DFT results

Calculations on AlEt3 adsorbed on bare W(110) (coverage 0.88 per nm², intact) with vdW-DF2 (remark: at best metastable, as a reacted form is lower in r2SCAN+rVV10) yield a shortest bond from adsorbate Al to surface W of 2.79 Å.